According to DD-PBE0 on HSE06 geometries, B on Ga's site next to Mg on Ga's site in wurtzite GaN (P63mc) (charge 0, spin 1/2, about C1 symmetry, nucleus: Ga with 4 N at 1.88 to 1.95 Å, 1.94 Å from the atom with the most spin) (remark: the isotropic part lacks core polarization) has a Fermi contact term for ⁶⁹Ga of -91.0 MHz and a b(⁶⁹Ga) (axial hf term, A∥ = a + 2b) of 1.06 MHz.
According to harmonic transition-state theory on RPBE//rev-vdW-DF2, the reaction SiH3Cl* → SiH2Cl* + H* on Si-terminated PtSi(011) (axes b < a < c) precovered with 5.1 F per nm² (1.58 nm² cell) (remark: any barrier to entering the layer is left out) has a log10 of the probability of reaction per impinging gas molecule at 300 °C, provided the layer does not block it of -13.6.
According to TASK on r²SCAN geometries, In_Cd-doped wurtzite CdS (P63mc, 6.25% of Cd sites, 1.2×10²¹ cm⁻³) (periodic array of neutral dopants, at the undoped r2SCAN+rVV10 lattice, no spin-orbit coupling) (remark: not checked against measurements; its carriers are neither clearly free nor bound) has a ΔE_VBM (doped minus undoped, host cores aligned) of -0.042 eV, an unfolded weight at the valence band edge E_v of 96 %, a percentage contribution of indium to the valence band maximum (VBM) of 0.4 % and an exchange splitting of the valence band maximum (minority minus majority spin) of 0.008 eV.
According to DFT (r2SCAN), In at a Σ = 13 (431)[-111] symmetric tilt GB in body-centred cubic Mo (most stable site, one solute atom per 1.01 nm²) has a shortest In-Mo distance from the solute of 2.79 angstrom, an In solute charge from Bader analysis of 0.04 e and an atomic volume of the In solute (Voronoi) of 18.9 Å3.